{"formula": "Hf3SSe3Te2", "sg": "#8", "case": "2D sheet, 1-layer-thick film", "xc": "PBE+D3(BJ)", "work function Φ [eV]": 4.9}